a C vacancy near the interface of nitrided SiO2 on the polar faces of 4H-SiC, 3.2 Å into the 4H-SiC from interface 2, the C face, (000-1), of 4H-SiC against nitrided SiO2, at a site bonded to 4 Si by TASK (remark: one site in one model; includes a wider rearrangement of the stack; the carrier is trapped on other atoms nearby; involves a charge that breaks a bond of the interface's own; the same calculation in HSE06 missed its lab check) -> Et − Ev (+1/0), 4H-SiC 0.86 eV, Et − Ev (0/-1), 4H-SiC 2.29 eV